Computed values

hydroxylated monoclinic HfO2(-111), with 2.3 terminal OH and 2.3 bridging OH per nm², intact adsorbed SO2, coverage 0.76 per nm² / r²SCAN on r²SCAN+rVV10 geometries / change in vacuum level on adsorption (after minus before): 0.22 eV
trigonal Al3Ni2 (space group P-3m1), vacancy-mediated migration of K, on the Al sublattice, in a pair with one Al vacancy / optB86b-vdW on r²SCAN geometries (remark: the same calculation in r2SCAN missed its lab check; an upper bound) / activation energy of diffusion at a fixed vacancy concentration: -0.06 eV
2H-WS2 (space group P63/mmc), interstitial B / HSE06 (remark: this charge state isn't settled) / nearest-neighbour B–S distance, charge state -2: 1.71 Å
amorphous gallium-zinc oxide (5:1 Ga:Zn), O atom (bonded to 3 Ga and 1 Zn; 3.28 Å from the defect) at interstitial H (charge -1; as H on metal; nearest metals Ga at 1.6 Å, Zn at 2.0 Å, Ga at 3.1 Å, Zn at 3.1 Å and Zn at 3.2 Å) / LAK on r²SCAN geometries (remark: such values missed their lab check; a learned potential made the glass; usually not the lowest form at this charge; includes a lasting rearrangement of the glass; the sign means little, as η is near 1) / ¹⁷O quadrupolar coupling constant C_Q: 2.79 MHz